| formula | space group | theory | modulus of rigidity [GPa] | Young's modulus E [GPa] |
|---|---|---|---|---|
| LiBaGaN2 | P21/c | r2SCAN+rVV10 | 44 | 113 |